r²SCAN+D3(BJ) run on AgC4NH3I (P-1), Al incorporated on the C sublattice (AlC) (site 3 of 4), substitution level 1/16 finished: substitutional energy = 1.73 eV
GGA-PBEsol run on In3AlAs2Sb2 (Pmm2), Si incorporated on the As sublattice (SiAs) (next to 4 In), substitution level 1/8 finished: substitutional energy = 1.24 eV
r²SCAN+D3(BJ) run on Sb2Se2Te (R-3m), I incorporated on the Te sublattice (ITe), substitution level 1/7 finished: substitutional energy = 0.02 eV
r²SCAN+D3(BJ)-ATM run on trisodium bismuthide (Na3Bi) (P-3c1), Si incorporated on the Bi sublattice (SiBi), substitution level 1/6 finished: substitutional energy = 2.69 eV
WC run on MgTiRh4Zn2 (P4/mmm), Ga incorporated on the Zn sublattice (GaZn) (site 1 of 2), substitution level 1/8 (remark: doubtful: it includes the strain energy of another functional's geometry) finished: substitutional energy = -0.93 eV
PET-MAD-S 1.6 (machine-learned potential) run on Zr4NbNi5Sn5 (R3m), Al incorporated on the Sn sublattice (AlSn) (site 5 of 5), substitution level 1/15 finished: substitutional energy = 0.28 eV
PET-OMAD-S (machine-learned potential) run on Ca2Au9Sn (C2/m), Cd incorporated on the Au sublattice (CdAu) (6-fold site), substitution level 1/27 (remark: doubtful: the cells may differ in a second way, such as a distortion that only some of them made, so their differences needn't come from the stated change) finished: substitutional energy = 0.25 eV
GGA-PBEsol run on Hg6SeTe5 (P2), Cl incorporated on the Te sublattice (ClTe) (site 1 of 3), substitution level 1/10 finished: substitutional energy = -0.28 eV
PET-OMAD-S (machine-learned potential) run on Cu5Sb (C2/m), Bi incorporated on the Sb sublattice (BiSb), substitution level 1/6 finished: substitutional energy = 0.63 eV
DFT-LDA run on cubic niobium(IV) carbide, Pt incorporated on the Nb sublattice (PtNb), substitution level 1/27 (remark: doubtful: it includes the strain energy of another functional's geometry) finished: substitutional energy = 5.03 eV
GAM run on Cd2Hg3Zn3Te8 (P-4), Ga incorporated on the Zn sublattice (GaZn) (site 2 of 2), substitution level 1/6 (remark: doubtful) finished: substitutional energy = 0.14 eV
HSE run on ordered LaAs0.5Sb0.5 (R-3m), Bi incorporated on the Sb sublattice (BiSb), substitution level 1/7 (remark: doubtful: it includes the strain energy of another functional's geometry) finished: substitutional energy = 0.46 eV
GGA-PBEsol run on ordered AlAs0.25Sb0.75 (I-42m), Zn incorporated on the Al sublattice (ZnAl) (site 1 of 2), substitution level 1/16 finished: substitutional energy = 0.69 eV
r²SCAN run on zinc carbodiimide (ZnCN2) (C2), Ge incorporated on the C sublattice (GeC), substitution level 1/8 finished: substitutional energy = 3.32 eV
PET-OMAD-S (machine-learned potential) run on ZrNbRuC (P-6m2), Ta incorporated on the Nb sublattice (TaNb), substitution level 1/8 finished: substitutional energy = -0.19 eV
SCAN+rVV10 run on Hf2Ge (I4/mcm), Mn substituting for Ge, 1 in 8 (remark: doubtful: it includes the strain energy of another functional's geometry) finished: substitutional energy = 2.76 eV
PET-OMAD-S (machine-learned potential) run on Au3Ag3Al2 (P-62m), Hg incorporated on the Au sublattice (HgAu), substitution level 1/9 finished: substitutional energy = 0.81 eV
PET-MAD-S 1.6 (machine-learned potential) run on Pt3In2 (P63/mmc), Sn incorporated on the In sublattice (SnIn) (site 1 of 3), substitution level 1/16 finished: substitutional energy = 0.29 eV
SevenNet-0 (machine-learned potential) run on L12 TaIr3, Pd incorporated on the Ir sublattice (PdIr), substitution level 1/24 finished: substitutional energy = 0.25 eV
MACE-MPA-0 (machine-learned potential) run on MgVPd14 (P4/mmm), Cu incorporated on the Pd sublattice (Cu_Pd) (site 1 of 5), substitution level 1/28 finished: substitutional energy = -0.09 eV
GGA-PBEsol run on Ca2Pd6Sb (C2/m), Au incorporated on the Pd sublattice (AuPd) (10-fold site), substitution level 1/24 finished: substitutional energy = 0.10 eV
r²SCAN+SOC run on Pt3Al (P4/mbm), Rh incorporated on the Al sublattice (RhAl), substitution level 1/8 (remark: doubtful: it includes the strain energy of another functional's geometry) finished: substitutional energy = 3.76 eV
optB86b-vdW run on Rb2KTeH (P4/mmm), Bi substituting for Te, 1 in 8 (remark: doubtful: it includes the strain energy of another functional's geometry) finished: substitutional energy = 2.54 eV
rVV10 run on Zr3S5Se (P1), I incorporated on the Se sublattice (ISe), substitution level 1/4 (remark: doubtful) finished: substitutional energy = -0.08 eV
MACE-MPA-0+D3(BJ) (machine-learned potential) run on sulfuric anhydride (SO3) (P21/c), Se incorporated on the O sublattice (SeO) (site 2 of 3), substitution level 1/24 finished: substitutional energy = 3.04 eV
r²SCAN+rVV10 run on BaB2VO6 (R-3), Be substituting for B, 1 in 8 finished: substitutional energy = 0.82 eV
SOGGA run on NbCoSi (P4/nmm), Ga substituting for Si, 1 in 8 (remark: doubtful: it includes the strain energy of another functional's geometry) finished: substitutional energy = 1.44 eV
BEEF-vdW run on Y4Zn3In (R-3m), Al incorporated on the In sublattice (AlIn), substitution level 1/4 (remark: doubtful: it includes the strain energy of another functional's geometry) finished: substitutional energy = 0.05 eV
r²SCAN run on Y3InN2 (P63/mmc), Bi incorporated on the Y sublattice (BiY) (3-fold site), substitution level 1/18 finished: substitutional energy = 2.56 eV
r²SCAN run on SnGe4SiN8 (I-4), In incorporated on the Ge sublattice (InGe), substitution level 1/8 finished: substitutional energy = 1.83 eV
GGA-PBEsol run on rubidium tetracyanoborate (RbBC4N4) (I41/a), Si incorporated on the B sublattice (SiB), substitution level 1/4 finished: substitutional energy = 2.69 eV
HSE run on MgAu2Ga (P63/mmc), In incorporated on the Ga sublattice (InGa), substitution level 1/8 finished: substitutional energy = 0.21 eV